Task: estimate the HSE12 result for the orthorhombic Pd3Au3Cu2 (100) surface (Immm) (7.8 Å thick).
Answer: mean density of states in a window of roughly ±0.2 eV centred on EF 0.232 states/eV per atom

Q: What does r²SCAN give for Co2Ni3 (R-3m)?
A: The cell volume per atom is 10.6 A^3/atom.